DFT results

According to HSE06 hybrid DFT, the neutral point defect Sc_In (site 3 of 3) in Sc3In5 [Cmmm] (32-atom host supercell, Sc-rich regime) (remark: doubtful: it includes the strain energy of another functional's geometry) has a formation energy of -0.4 eV.

According to r2SCAN meta-GGA, BaSrCu2Ge6 [Amm2] has a bulk modulus of 69 GPa.

At the HSE06 hybrid DFT level, the point defect Sn_Sb (site 2 of 2) in BaAgSb [P-6m2] (1 of 12 replaced) (remark: doubtful: it includes the strain energy of another functional's geometry) shows a substitution energy of 1.3 eV.

At the AM05 level, the neutral point defect V_As (site 2 of 3) in Ga6As5Sb [Pmm2] (simulation box of 24 atoms) (remark: doubtful) shows a net spin moment of the cell of 0.000 μB and a largest spin moment on one atom of 0.000 μB.